Simulation summary

Within r2SCAN+U+rVV10, the (11-20) surface plane of La2MgNiO6 (R-3) is found to have an electron affinity (semilocal DFT) of 5.06 eV and a semi-local DFT ionization potential (IP) of 6.73 eV.
NaEuOsH6 (F-43m) was studied in DFT-r2SCAN, where its volume per atom equals 10.5 Å^3/atom.
Within DFT-r2SCAN, Th2Cu3 (Cmcm) is found to have a total magnetic moment per atom of 0.00 μB/atom.
Within DFT-r2SCAN, the (210) surface of Y4Pt3Ga (Pm) is found to have a surface energy per unit area of 1.13 J m-2.
ZnTaO4 (P-1) was studied in r2SCAN+rVV10, where its E_f equals -2.29 eV atom⁻¹.
Within DFT-r2SCAN, MgZnS2 (Pna2_1) is found to have a total magnetic moment per atom of 0.00 μB/atom.
MgV2O5 (Cmcm) was studied in DFT-HSE06, where its calculated band gap Eg equals 3.84 eV.
Sc3MgN (Pm-3m) was studied in DFT-r2SCAN, where its density equals 3.13 g/cm3, its energy relative to competing phases equals -4 meV/atom, its cohesive energy per atom equals 4.62 eV atom⁻¹ and its DOS(EF) equals 0.77 per eV per atom.